Formula  Symmetry  Case  Method  Remark  Result
monoclinic RuCoNi2Ge4  Pm, No. 6  Va_{Co}× defect (site 1 of 2), 32-atom cell, from the pure elements  PET-OMat-S (machine-learned potential)  -  defect formation energy 0.8 eV
tetragonal Si5C3Ge2  I-4m2, No. 119  N_{C} defect (site 1 of 2), 16.7% N  PBE+D3(BJ)  -  density of states within about 0.4 eV of the Fermi level 0.219 states/eV per atom
Ga2AlN3  P3m1  Hg substituting for Ga (site 2 of 2), 1 in 8  r²SCAN  doubtful: it includes the strain energy of another functional's geometry  substitution energy 5.4 eV
orthorhombic Sc3In2N5  Immm, No. 71  Ti_{Sc} defect (site 1 of 2), 1 in 9  SevenNet-0 (machine-learned potential)  -  substitution energy 1.1 eV
A-type scandia  -  N_{O} defect (4-fold site), 1 in 18  GGA-PBEsol  -  lattice constant a 3.366 Å; lattice constant c 5.583 Å; mean distance from the doped site to its 4 nearest neighbours 2.141 Å; change in volume per atom 0.821 %
trigonal InGa3S4  P3m1, No. 156  Si_{Ga} defect (site 1 of 3), 1 in 12  r2SCAN0  doubtful  calculated widest gap near the Fermi level 2.007 eV; net spin moment of the cell 0.500 μB; largest spin moment on one atom 0.028 μB
NaLaTi2O6  I-42m  Li substituting for Na, 1 in 4  PBE0  -  calculated widest gap near the Fermi level 4.300 eV; calculated gap between filled and empty levels 4.300 eV
α-lithium metaborate  -  Va_{O}× defect (4-fold site), 32-atom cell, from the pure elements  GGA-PBE  doubtful: it includes the strain energy of another functional's geometry  defect formation energy 6.4 eV
trigonal AlCu2InO4  P-3m1, No. 164  -  r²SCAN  -  calculated smallest direct gap 1.827 eV
hexagonal Al6SiGe  P-6m2, No. 187  -  GGA-PBEsol  -  density of states within about 0.4 eV of the Fermi level 0.445 states/eV per atom
trigonal magnesium germanium nitride  P3m1, No. 156  (11-20) surface plane, 9.6 Å film  PBE+D3  doubtful: it includes the strain energy of another functional's geometry  surface energy 1.4 J/m²
monoclinic SnGeSb2Te5  Cm, No. 8  (010) surface plane, 12.4 Å film  r²SCAN  -  ionization potential 4.6 eV